Q: What does r²SCAN give for ScZrRhCu [F-43m]?
A: The ΔHf is -0.6 eV per atom.

Q: What does r2SCAN+rVV10 give for Pt2Rh [I4/mmm]?
A: The volume per atom is 15 Å³ per atom.

Q: What does r²SCAN give for InLaCuGa2 [I-4m2]?
A: The resistivity ρ at 300 K is 21 μΩ-cm.

Q: What does r2SCAN+D3(BJ) give for Y4O4I3Br [Cm]?
A: The density ρ is 5.297 g/cc, the ⟨dNN⟩ is 2.525 angstrom, the cell length a is 21.27 angstrom, the b lattice parameter is 3.885 angstrom, the lattice parameter c is 6.716 angstrom and the conventional unit-cell parameter β is 95.91 degrees.

Q: What does PBEsol give for TaCuGe [P63/mmc]?
A: The volume per atom is 14 Å³ per atom.

Task: estimate the PET-OMat-S (machine-learned potential) result for SrLa2 [I4/mmm].
Answer: frequency of the lowest Γ-point optical mode (negative values denote imaginary frequencies) 61.92 cm-1

Q: What does MACE-MPA-0 (machine-learned potential) give for Pd3PtAg2S6 [P-3m1]?
A: The volume per atom is 19 Å³ per atom.

Q: What does r²SCAN give for Y2Co3Al [R-3m]?
A: The density ρ is 6.712 g/cc, the ⟨dNN⟩ is 2.584 angstrom, the cell length a is 5.313 angstrom, the lattice parameter c is 11.59 angstrom and the avg. NN distance at the Y site (16 neighbors) is 3.038 angstrom.

Task: estimate the GW (G0W0 from r2SCAN) result for Sn3SeS5 [R3].
Answer: calculated lowest direct band-gap energy E_dir 2.460 eV

Task: estimate the r²SCAN result for Ge5C [P21].
Answer: mean density of states in a window of roughly ±0.4 eV centred on EF 0.267 states/eV per atom

Q: What does r²SCAN give for HfTa2WC4 [Pmm2]?
A: The volume per atom is 11 Å³ per atom.

Q: What does PET-OMAD-S (machine-learned potential) give for BaMgRh2N2 [P4/mmm]?
A: The frequency of the lowest Γ-point optical mode (negative values denote imaginary frequencies) is -88.51 cm-1.